{"compound": "tetragonal LaOCl", "method": "PBE", "length of lattice vector a [Å]": 4.127, "lattice parameter c [Å]": 6.991, "crystallographic density D_x [g/cm^3]": 5.308, "average nearest-neighbor distance ⟨d_NN⟩ [Å]": 2.662, "experiment": "a = 4.119, c = 6.883 Å (298 K), density = 5.41 g/cm³"}
{"compound": "trigonal Al₃As₂Sb", "space_group": "P3m1, no. 156", "method": "PBE", "length of lattice vector a [Å]": 4.171, "lattice parameter c [Å]": 10.23, "crystallographic density D_x [g/cm^3]": 3.797, "average nearest-neighbor distance ⟨d_NN⟩ [Å]": 2.515, "shortest Al–neighbor distance in the first coordination shell [Å]": 2.483, "longest Al–neighbour distance in the first coordination sphere [Å]": 2.683}